First-principles data

Formula & System & Method & Remark & Result \\
\hline
reaction Si(CH3)3(N(CH3)2)* → Si(CH3)2(N(CH3)2)* + CH3* on Mo(110) & - & RPBE//rev-vdW-DF2 & - & E$_{TS}$ − E(gas-phase reactant) 1.30 eV \\
the reaction Ru(acac)2(CO)2* → Ru(acac)(CO)2* + acac* on Ru(0001) precovered with 1.9 acac per nm² & 1.59 nm² cell, acac: acetylacetonate & rev-vdW-DF2 & this method missed its lab check on clean surfaces' barriers; a lower path may have been missed; any barrier to entering the layer is left out; DFT didn't follow the whole path & E$_{TS}$ − E(gas-phase reactant) -1.28 eV \\
reaction Cu(P(CH3)3)(acac)* → Cu(P(CH3)3)* + acac* on Cu(111) & acac: acetylacetonate & RPBE//rev-vdW-DF2 & - & E$_{TS}$ − E(gas-phase reactant) 0.63 eV \\
the reaction Cu(hfac)(vtms)* → Cu(hfac)* + vtms* on Al-terminated θ-CuAl2(001) precovered with 15.9 Al per nm² & 1.83 nm² cell, hfac: hexafluoroacetylacetonate, vtms: vinyltrimethylsilane, SiC5H12 & rev-vdW-DF2 & this method missed its lab check on clean surfaces' barriers; the surface itself rearranges; only an estimate, as no saddle converged; further bonds break past the saddle & E$_{TS}$ − E(gas-phase reactant) -2.59 eV \\
elementary step cyclo[CH$_2$CH$_2$CH$_2$CH$_2$CH$_2$]* ⟶ cyclo[CH$_2$CH$_2$CH$_2$CH$_2$CH]* + H* on the Ru/Si-terminated (110) facet of RuSi in the CsCl structure & - & RPBE//rev-vdW-DF2 & - & E$_{TS}$ − E(gas-phase reactant) 1.59 eV \\
the reaction cyclo[CH2CH2CH2CH2CH2CH2CH2CH2]* → cyclo[CH2CH2CH2CH2CH2CH2CH2CH]* + H* on Si-terminated PtSi(011) (axes b < a < c) & - & RPBE//rev-vdW-DF2 & - & E$_{TS}$ − E(gas-phase reactant) 1.78 eV \\
the reaction BH2OC(CH3)(CHC(CH3)(O))* → acac* + BH2* on Ir(211) & acac: acetylacetonate & optB88-vdW//rev-vdW-DF2 & the same calculation in rev-vdW-DF2 missed its lab check; the barrier may be far too high, as the path may not begin at the reactant's lowest pose; the saddle is mainly another motion than the bond's breaking; further bonds break past the saddle & E$_{TS}$ − E(gas-phase reactant) -1.71 eV \\
SiH$_3$OC(CH$_3$)(CHC(CH$_3$)(O))(ads) → SiH$_2$OC(CH$_3$)(CHC(CH$_3$)(O))(ads) + H(ads) on Rh(211) & - & rev-vdW-DF2 & this method missed its lab check; it probably has a faster way to split; the saddle is mainly another motion than the bond's breaking & E$_{TS}$ − E(gas-phase reactant) -2.27 eV \\
dissociation of adsorbed SiHI$_3$ into SiI$_3$* and H* on Si-terminated t-MoSi$_2$(112) (tetragonal) & - & r2SCAN+rVV10//rev-vdW-DF2 & the same calculation in rev-vdW-DF2 missed its lab check; further bonds break past the saddle & E$_{TS}$ − E(gas-phase reactant) -0.46 eV \\
transfer of one chlorine atom from ScCl$_3$* to the surface, leaving ScCl$_2$*, on Al/Sc-terminated Al$_3$Sc(111) with Sc preadsorbed at an areal density of 10.3 nm⁻² & in-plane cell area 1.16 nm² & RPBE//rev-vdW-DF2 & - & E$_{TS}$ − E(gas-phase reactant) -2.92 eV; ΔE$_a$,app (covered − clean), with gas-phase reference states -1.81 eV \\
the reaction Al(CH2CHCH2)I2* → Al(CH2CHCH2)I* + I* on Al/Ni-terminated NiAl(110) & - & RPBE//rev-vdW-DF2 & - & E$_{TS}$ − E(gas-phase reactant) -0.67 eV \\
Co(CO)$_3$(NO)* → Co(CO)$_2$(NO)* + CO* on Si-terminated CoSi$_2$(111) & - & RPBE//rev-vdW-DF2 & the saddle is mainly another motion than the bond's breaking; a reactant or product has no intact minimum & E$_{TS}$ − E(gas-phase reactant) 1.13 eV \\
surface reaction SiBr$_2$Cl$_2$(ads) → SiBr$_2$Cl(ads) + Cl(ads) on C49-TiSi$_2$(021) with Si termination (lattice parameters a < c < b) & - & RPBE//rev-vdW-DF2 & - & E$_{TS}$ − E(gas-phase reactant) 1.14 eV \\
decomposition of chemisorbed or physisorbed SiCl$_3$I to surface-bound SiCl$_3$ and I on Ni/Si-terminated NiSi(111) & - & RPBE//rev-vdW-DF2 & - & E$_{TS}$ − E(gas-phase reactant) 0.86 eV \\
the reaction BH2OC(CH3)(CHC(CH3)(O))* → BHOC(CH3)(CHC(CH3)(O))* + H* on Co(0001) & - & RPBE//rev-vdW-DF2 & - & E$_{TS}$ − E(gas-phase reactant) 0.84 eV \\
decomposition of chemisorbed or physisorbed AlH$_2$Cl to surface-bound AlH$_2$ and Cl on Al/Ir-terminated IrAl(110) & - & optB88-vdW//rev-vdW-DF2 & the same calculation in rev-vdW-DF2 missed its lab check; the top lies below the separated reactants or products & E$_{TS}$ − E(gas-phase reactant) -2.62 eV \\